We ran r²SCAN on palladium germanide (PdGe₂) (#58) and found that its formation energy E_f of the most favorable swap defect between two different elements is 1.65 eV.
When Au4Al (P213) is calculated with r²SCAN, the formation energy E_f of the most favorable swap defect between two different elements is 0.71 eV.
When Mn₇Fe intermetallic (#225) is calculated with r²SCAN, the formation energy E_f of the most favorable swap defect between two different elements is -0.02 eV.
We ran r2SCAN+rVV10 on cesium copper hafnium telluride (CsCuHfTe₃) (#63) (elements: metals) (remark: another defect is cheaper) and found that its formation energy E_f of the most favorable swap defect between two different elements is 1.68 eV.
We ran r²SCAN on C11b tungsten silicide and found that its formation energy E_f of the most favorable swap defect between two different elements is 6.08 eV.
We ran r²SCAN on Hf2TlN (P63/mmc) (elements: metals) and found that its formation energy E_f of the most favorable swap defect between two different elements is 3.86 eV.
When hafnium germanide (Hf₂Ge) (#62) is calculated with r²SCAN, the formation energy E_f of the most favorable swap defect between two different elements is 2.74 eV.
We ran r²SCAN on Tc₆Co₅Ga intermetallic (#51) and found that its formation energy E_f of the most favorable swap defect between two different elements is -0.07 eV.
We ran r²SCAN on titanium gallium nitride (Ti₃Ga₂N) (#213) and found that its formation energy E_f of the most favorable swap defect between two different elements is 3.12 eV.
We ran r²SCAN on full-Heusler Co₂GaV and found that its formation energy E_f of the most favorable swap defect between two different elements is 1.39 eV.
When titanium molybdenum nitride (TiMoN₂) (#194) (elements: metals) is calculated with r²SCAN, the formation energy E_f of the most favorable swap defect between two different elements is -1.04 eV.
We ran r²SCAN on TlBiSe₂ (thallium bismuth diselenide) (#166) and found that its formation energy E_f of the most favorable swap defect between two different elements is 1.37 eV.
When ordered Mn₅Sn₁.₅Si₁.₅ (#189) is calculated with r²SCAN, the formation energy E_f of the most favorable swap defect between two different elements is -0.72 eV.
When manganese(II) titanate-I is calculated with r2SCAN+U, the formation energy E_f of the most favorable swap defect between two different elements is 1.40 eV.
We ran r²SCAN on Mn₂Co₃Ga intermetallic (#65) and found that its formation energy E_f of the most favorable swap defect between two different elements is -0.12 eV.
We ran r2SCAN+rVV10 on indium tin telluride (In₂SnTe) (#122) (elements: metals) and found that its formation energy E_f of the most favorable swap defect between two different elements is 0.52 eV.
When ZrSbSe (Immm) is calculated with r²SCAN, the formation energy E_f of the most favorable swap defect between two different elements is 3.15 eV.
We ran r²SCAN on Sr2Zn2As3 (C2/m) (remark: another defect is cheaper) and found that its formation energy E_f of the most favorable swap defect between two different elements is 2.49 eV.
When chalcopyrite copper indium selenide (#122) (elements: metals) is calculated with r²SCAN, the formation energy E_f of the most favorable swap defect between two different elements is 0.78 eV.
We ran r²SCAN on ordered Mg₀.₂₅Cd₀.₂₅Zn₀.₅Te (#82) (elements: metals) and found that its formation energy E_f of the most favorable swap defect between two different elements is 0.00 eV.
When strontium tin phosphide (Sr₅Sn₂P₆) (#55) is calculated with r²SCAN, the formation energy E_f of the most favorable swap defect between two different elements is 3.09 eV.
When Ti₂MnFe₃ intermetallic (#194) is calculated with r²SCAN, the formation energy E_f of the most favorable swap defect between two different elements is 0.06 eV.
We ran r²SCAN on Fe3Co4Ge2 (P-3m1) and found that its formation energy E_f of the most favorable swap defect between two different elements is 0.30 eV.
When alpha-ThSi2-type LaGe2 (I41/amd) is calculated with r²SCAN, the formation energy E_f of the most favorable swap defect between two different elements is 4.87 eV.